Computed values

Calculations on Bi₃CaSr₂Cs₃ [Pmmn] with HSE06 yield a computed band gap of 1.51 eV.